Ag$_{2}$ZnSiO$_{4}$ (I$\bar{4}$2m); MACE-MPA-0 (machine-learned potential) (remark: without LO-TO splitting); top optical phonon 798 cm⁻¹
Ge$_{2}$TeSe$_{4}$S$_{2}$ (C2); rVV10 (remark: without LO-TO splitting); top optical phonon 287 cm⁻¹
Be$_{2}$Hg$_{2}$STe$_{3}$ (Pmm2); DFT (PBEsol) (remark: without LO-TO splitting); top optical phonon 485 cm⁻¹
intermetallic Mo$_{3}$Ru$_{2}$Cu$_{3}$ (P$\bar{4}$m2); PET-OMat-S (machine-learned potential) (remark: without LO-TO splitting); top optical phonon 224 cm⁻¹
MnFe2Pb3 (Cmmm); DFT (r2SCAN) (remark: without LO-TO splitting); top optical phonon 221 cm⁻¹
LaAu$_{3}$B (lanthanum gold boride) (Pm$\bar{3}$m); hybrid DFT (HSE06) (remark: without LO-TO splitting); top optical phonon 266 cm⁻¹
InAl$_{3}$P$_{3}$Sb (P3m1), at the lattice parameters of InAl$_{3}$P$_{3}$As; DFT (r2SCAN) (remark: without LO-TO splitting); top optical phonon 488 cm⁻¹
monoclinic SSe2Sn2Te (Cm); rVV10 (remark: without LO-TO splitting); top optical phonon 315 cm⁻¹